{"formula": "rutile SnO2", "sg": "P42/mnm", "case": "Cu on Sn's site, charge -1, 2 unpaired electrons, no free-carrier scattering, averaged over directions", "xc": "r2SCAN + T-matrix and Boltzmann transport", "remark": "this method missed its lab check on dopants that give free carriers; the defect's scattering is probably a little low; leaves out scattering by the defect's spin or reorientation", "defect concentration at which κ_latt(300 K) is 10% below its defect-free value [cm^-3]": 6.3e+19, "defect concentration at which κ_latt(300 K) is 50% below its defect-free value [cm^-3]": 9.7e+20}
{"formula": "cubic ZnTe", "sg": "No. 216", "case": "C_{Te}, defects of charge -2, ignoring scattering from mobile carriers", "xc": "r2SCAN + T-matrix and Boltzmann transport", "remark": "this method missed its lab check on dopants that give free carriers; the defect's scattering is probably a little low", "defect concentration at which κ_latt(300 K) is 10% below its defect-free value [cm^-3]": 1.6e+19, "defect concentration at which κ_latt(300 K) is 50% below its defect-free value [cm^-3]": 2.3e+20}